Within DFT-LDA, the (010) monoclinic ZnMg3O4 surface (Cm) (6.6-Å-thick slab) is found to have an EA of 3.4 eV.

Within DFT (PBEsol), the (010) surface of ScGaN2 (Cm) (8.4 Å film) is found to have an EA of 2.6 eV.